Simulation summary

## Al2B3P5 (space group Cm), Ge substituting for B (site 3 of 3), 1 in 9
SevenNet-l3i5+D3(BJ) (machine-learned potential) results
ΔE_sub: 0.20 eV

## ZrMoN2 (space group P-6m2), substitutional B impurity at the N site (B_{N}), substitution level 1/18
GGA-PBEsol results
ΔE_sub: 0.90 eV